With transition-state theory on r2SCAN+rVV10, we obtain for bis(ethylcyclopentadienyl)ruthenium adsorbed on a full inhibitor layer of butanethiol (bound by BuSH → C4H9* + S* + ½ H2; 2.7 per nm²) on clean W(110) surface (10 Pa gas pressure, 1.48 nm² cell) (remark: not checked against measurements; with estimated vibrations) a log10 θ_eq of the intact molecule at 250 °C, neglecting reactions of -6.3. With PBEsol on HSE06 geometries, we obtain for C on O's site next to N on O's site in alpha-Al2O3 (R-3c) (charge +1, spin 1, about C1 symmetry, nucleus: Al with 5 O at 1.84 to 2.00 Å and 1 C at 2.14 Å, 2.14 Å from the atom with the most spin) (remark: the ground state is unsure) a N↑ − N↓ in the atom's Voronoi cell of 0.077 electrons. Calculations on the polar Pca2₁ phase of ZrO2 with 6.25 cat.% Gd and compensating vacancies on 1.56% of O sites ((001) film with ε_xx = ε_yy = +1% in the film plane, one quasirandom Zr30Gd2O63 supercell, monodomain, index 1 for the long axis, index 3 for the polarization direction relative to fluorite) with r2SCAN+rVV10 (remark: not checked against measurements) yield a stress-form piezoelectric constant (e33) of -1.58 C/m², a stress-form piezoelectric constant (e31) of -1.48 C/m², a stress-form piezoelectric constant (e32) of -1.71 C/m², a stress-form piezoelectric constant (e15) of -0.18 C/m² and a stress-form piezoelectric constant (e24) of 0.76 C/m². With PBEsol on r2SCAN+rVV10 geometries, we obtain for (0001)-oriented wurtzite Al0.86Sc0.14N between shorted (111)-oriented platinum electrodes (single-domain film of 8 cation layers, minority cations ordered in zigzag chains, sharp interfaces, fcc Pt electrodes strained to the film lattice) (remark: the same calculation in r2SCAN+rVV10 missed its lab check; includes any change in the interface's bonding) a Φ_n(P away from electrode) − Φ_n(P toward electrode) of -0.21 eV. Calculations on nitrogen replacing oxygen (NO) in InGaZnO4 (indium gallium zinc oxide) (P2/m, no. 10) (Ga and Zn ordered in rows, charge 0, spin 1/2, on the O site with 2 Ga and 2 Zn at a mean 2.03 Å, about Cs symmetry, nucleus: O with 1 Zn at 2.00 Å and 3 In at 2.15 to 2.16 Å, 2.93 Å from the atom with the most spin) with HSE yield an isotropic hyperfine parameter a for ¹⁷O of -8.62 MHz, a uniaxial hyperfine constant b of the oxygen-17 nucleus (A∥ = a + 2b) of -4.02 MHz, a nuclear quadrupole coupling constant of ¹⁷O of 0.55 MHz, an asymmetry parameter η of 0.10, a N↑ − N↓ in the atom's Voronoi cell of 0.021 electrons and a N_s↑ − N_s↓ in the atom's PAW sphere of 0.001 electrons. Calculations on the reaction Si-CH3 + NH3 → Si-NH2 + CH4 of one molecule with one Si-CH3 bond in hydrogenated amorphous silicon carbide (SiC:H) with 42% H (modelled as Si40C44H60) (lowest found in a search over such bonds) with r2SCAN+rVV10 (remark: this method missed its lab check on reaction energies; the glass is a bond-switching model) yield an energy change on reaction (starting from the free gas and the empty glass, by-product lost to the gas phase, negative if energetically favoured) of -0.84 eV. With ωB97M-V/C-PCM//B3LYP-D4, we obtain for Ge–Si bond oxidation in GeH2(SiH3)-SiH3 (SiGe model cluster) by aqueous HO2⁻ (3 extra explicit H2O, [etchant] = 1 M, multistep oxidation pathway) (remark: this method missed its lab check; ωB97M-V's barriers for Ge and SiGe are far above those from measured etch rates) a free energy of activation ΔG_act (25 °C, max. rise from reactants or any prior minimum) of 37.3 kJ mol⁻¹ and a base-10 logarithm of the per-bond Eyring rate in s⁻¹ at 25 °C and an etchant concentration of 1 mol L⁻¹ of 6.3. Calculations on Mo((CH3)3CN)2(NH3) adsorbed on Mo/N-terminated β-Mo2N(001) with r2SCAN+rVV10//rev-vdW-DF2 (remark: the same calculation in rev-vdW-DF2 missed its lab check; the program warned about an electronic state) yield a ΔE_form (ref. Mo(s), CH4(g), NH3(g), H2(g)) of 3.20 eV.